formula & symmetry & system & method & remark & result \\
\hline
silicon & Fd-3m & cleavage through a sheet of Mg on Si sites in the (111) plane, Mg coverage 1.95 atoms nm⁻² or 1 per 4 primitive 1×1 cells, no net cell charge, cleavage through a 2.36 Å interlayer gap & r²SCAN & - & rigid decohesion energy at an opening of 0.25 Å 0.219 J/m²; rigid decohesion energy at an opening of 0.45 Å 0.562 J/m²; rigid decohesion energy at an opening of 0.59 Å 0.829 J/m²; rigid decohesion energy at an opening of 0.65 Å 0.945 J/m²; rigid decohesion energy at an opening of 0.9 Å 1.409 J/m²; rigid decohesion energy at an opening of 1.4 Å 2.153 J/m² \\
copper & Fm-3m & cleavage on the (211) plane, bulk interplanar distance at the cut d = 0.73 Å & r²SCAN & - & rigid decohesion energy at an opening of 1.05 Å 1.921 J/m²; rigid decohesion energy at an opening of 1.4 Å 2.462 J/m²; rigid decohesion energy at an opening of 1.9 Å 2.993 J/m²; rigid decohesion energy at an opening of 2.6 Å 3.394 J/m²; rigid decohesion energy at an opening of 3.6 Å 3.611 J/m²; decohesion energy for complete rigid separation 3.680 J/m² \\
Co & P63/mmc & cleavage through a sheet of Sb on Co sites in the (0001) plane, 4.78 Sb per nm² or 1 per 4 primitive cells of the plane, neutral cell, cut between atomic planes 1.98 Å apart & GGA-PBEsol & - & rigid decohesion energy at an opening of 2.2 Å 3.718 J/m²; decohesion energy for complete rigid separation 3.967 J/m² \\
aluminum & Fm-3m & cleavage through a sheet of S on Al sites in the (111) plane, S coverage 3.63 atoms nm⁻² or 1 per 4 primitive 1×1 cells, no net cell charge, cleavage through a 2.30 Å interlayer gap & r²SCAN & - & rigid decohesion energy at an opening of 2.2 Å 1.116 J/m²; decohesion energy for complete rigid separation 1.265 J/m² \\
silicon nitride & P6$_{3}$/m & cleavage through a sheet of interstitial H in the (10-10) plane, β-Si$_{3}$N$_{4}$ structure, H areal density 4.53 nm⁻² (1 per primitive 2D cell), charge-neutral cell, cleaved at an interlayer spacing of 1.24 Å, both surfaces Si-terminated & r²SCAN & - & rigid decohesion energy at an opening of 0.25 Å 0.713 J/m²; rigid decohesion energy at an opening of 0.4 Å 1.451 J/m²; rigid decohesion energy at an opening of 0.45 Å 1.705 J/m²; rigid decohesion energy at an opening of 0.65 Å 2.669 J/m²; rigid decohesion energy at an opening of 0.9 Å 3.645 J/m²; rigid decohesion energy at an opening of 1.4 Å 4.704 J/m² \\
aluminum nitride & P6$_{3}$mc & cleavage through a sheet of interstitial H in the (10-10) plane, wurtzite-type, 2 H per planar primitive cell (12.95 at./nm²), electrically neutral cell, fracture through the 1.79 Å gap between atomic planes, Al and N in the outermost layer of each face & r²SCAN & the guests' form in the crystal is probably only metastable & decohesion energy for complete rigid separation 4.558 J/m² \\